DFT results

formula, system, method, remark, result
(101)-oriented alpha-cristobalite SiO2 with 4.9 surface NH2 sites per nm², "band of the antisymmetric N-H stretch of weakly hydrogen-bonded NH2 bonded to Si (one mode per cell) at the reacting site before the step N-H* + SiMe3(NMe2) → N-SiMe3* + HNMe2, 1.6 nm² cell", rev-vdW-DF2, such values missed their lab check in r2SCAN+rVV10; one of several forms of this termination, harm. freq. 3500 cm-1
Si(001)-(2×1):H surface (termination intact outside the sites involved), "band of the antisymmetric C-H stretch of CH3 bonded to Ge (2 modes per cell) at the reacting site after the step SiH3CH3(g) → SiH3* + CH3* (at neighbouring atoms of two dimers in one row (bare Ge and bare Ge)), 2.4 nm² cell", rev-vdW-DF2, the product may have lower forms, intensity-weighted mean harmonic frequency 3038 cm-1